At the PET-OMAD-S (machine-learned potential) level, chalcopyrite CdSiAs2 (-2% axial strain in the [001] direction) shows a V/N of 23.6 Å3/atom. According to DFT-r2SCAN, orthorhombic Fe13Ga3 in Amm2, orthorhombic has a net magnetic moment μ of 2.11 μB per atom. At the r2SCANh level, AgAuCl4 in C2/m shows a calculated Eg (direct) of 1.851 eV. At the HSEsol level, trigonal Bi2GeN2O2 in P-3m1, trigonal shows a strong optical absorption onset E_onset at 10 μm⁻¹ of 2.814 eV, a reflectivity R(λ = 589 nm) of 25.46 %, a refractive index at 589 nm of 3.033, an imaginary part of the refractive index at 589 nm of 0.109, a refractive index at 193 nm of 1.933 and an imaginary part of the refractive index at 193 nm of 1.867. According to DFT-HSE06, tetragonal RhCo3Ni2Ga6 in I4/mmm, tetragonal (in the RhCo3Ni2Al6 lattice) (remark: doubtful) has a net magnetic moment μ of 0.37 μB per atom. At the HSE06+D3 level, triclinic C9H7N5 in P-1, triclinic (at 4.5 GPa) shows a unit-cell edge length a of 5.402 Å, a b-axis length of 6.656 Å, a lattice parameter c of 10.63 Å, a D_calc of 1.734 g cm⁻³, a ⟨dNN⟩ of 1.159 Å and a smallest first-neighbour distance of hydrogen of 1.076 Å. At the DFT (LDA) level, tetragonal InCu2Sb in P4/mmm, tetragonal shows a calculated VBM–CBM gap of 0.00 eV. According to DFT-r2SCAN, Dy2SbO2 in I4/mmm (remark: doubtful: it includes the strain energy of another functional's geometry) has a ΔEf of -2.89 eV per atom. At the DD-r2SCANH level, orthorhombic K4Au2PBi in Amm2, orthorhombic shows a calculated Eg (direct) of 1.868 eV. According to SevenNet-l3i5 (machine-learned potential), SrNiAgSi in R3m (remark: without LO-TO splitting) has a highest optical phonon frequency at Γ of 303 cm⁻¹. According to DFT-PBEsol, cubic TlYbBr3 in Pm-3m, cubic (remark: 4f levels left out) has a calculated Eg (direct) of 3.584 eV. According to DFT (LDA), cubic Cr3Co in Pm-3n, cubic (remark: doubtful) has a V/N of 10.5 Å3/atom. According to DFT-r2SCAN, CaCuAsF in P4/nmm has a calculated VBM–CBM gap of 0.00 eV. At the PET-MAD-S 1.6 (machine-learned potential) level, rhombohedral K5H4Cl in R-3m, rhombohedral shows a V/N of 24.3 Å3/atom. At the MACE-MPA-0 (machine-learned potential) level, monoclinic MnFe4 in C2/m, monoclinic ((001) in-plane biaxial strain of +3.6%) shows a V/N of 12.2 Å3/atom. According to DFT-PBEsol, HfZrSi2O8 in Cm has a V/N of 12.0 Å3/atom. At the AM05 level, orthorhombic TiNi2 in Immm, orthorhombic (remark: doubtful: it relaxed to a cell whose proportions differ from the given one's by over 8%) shows a density of states N(E) averaged over approximately EF ± 0.2 eV of 0.812 states/eV per atom and a ⟨vF⟩ of 2.854 10⁵ m/s. At the DFT (LDA) level, CuAl3P2Te2 in P-4m2 shows a calculated Eg (direct) of 0.599 eV. According to DFT-r2SCAN, orthorhombic ZrHf2TaSi4 in Pmmm, orthorhombic has a ΔEf of -0.40 eV per atom. According to BEEF-vdW, Cu7Ag2 in P-31m has a calculated VBM–CBM gap of 0.00 eV. According to DFT-r2SCAN, rhombohedral MnNiTe in R3m, rhombohedral (in the MnPdTe lattice) has a max. atomic spin moment ms of 4.153 μB. At the optB88-vdW level, rhombohedral NbSSe in R3m, rhombohedral shows a V/N of 21.3 Å3/atom. At the DFT-HSE06 level, trigonal Y2Ni4In3 in P-3m1, trigonal shows a calculated VBM–CBM gap of 0.00 eV. According to HSE06+D3, orthorhombic SnH3Br in Cmc21, orthorhombic has a lowest zone-centre optic mode frequency (negative when imaginary) of 28.55 cm⁻¹. At the MACE-MPA-0 (machine-learned potential) level, tetragonal Co4Fe3Ni in P-4m2, tetragonal shows a V/N of 11.4 Å3/atom. At the MACE-MPA-0 (machine-learned potential) level, hexagonal Ti3Co2Au3 in P-62m, hexagonal (+2.25% shear, axes [11-20] and [0001]) shows an E_strained − E_unstrained of 1.163 meV atom⁻¹ and a τ of 1.087 GPa. According to PET-MAD-S 1.6 (machine-learned potential), monoclinic Mg6S2Se3Te in Pm, monoclinic has a Hill-averaged shear modulus GH of 18.01 GPa, a VRH Young's modulus of 48.03 GPa, a Poisson's ratio (Voigt–Reuss–Hill average) of 0.334, a longitudinal wave velocity of the polycrystalline aggregate of 4.874 km s⁻¹, a vt (polycrystal) of 2.435 km s⁻¹ and a θD from the mean sound velocity of 273.9 K. At the PET-OMat-S+D3(BJ) (machine-learned potential) level, rhombohedral ordered In0.75Ga0.25N in R-3m, rhombohedral (at 2.5 GPa) shows a V/N of 11.8 Å3/atom. According to PET-OMat-S (machine-learned potential), tetragonal ordered TiVSi0.5Ge0.5 in I4mm, tetragonal has a C44 of 76.39 GPa and a Poisson's ratio (Voigt–Reuss–Hill average) of 0.323. According to DFT-PBEsol, cubic NiSc2S4 in Fd-3m, cubic (remark: not the ground state) has a net magnetic moment μ of 0.23 μB per atom. According to DFT-PBEsol, tetragonal BeGa2Te4 in I-4, tetragonal ((001) in-plane biaxial strain of +1%) has an electron effective mass of 0.32 m_e. According to DFT-r2SCAN, orthorhombic ordered Mg0.2Hg0.8Se0.2Te0.8 in Imm2, orthorhombic (in the CdHg4SeTe4 lattice) has a ⟨dNN⟩ of 2.797 Å and a Mg-site bond length averaged over the 4 nearest neighbours of 2.800 Å.